Task: estimate the HSE06@PBE result for a (110)-oriented surface of HfSiO4 (hafnium(IV) silicate) in F-43m (11.7 Å thick film).
Answer: EA 4.3 eV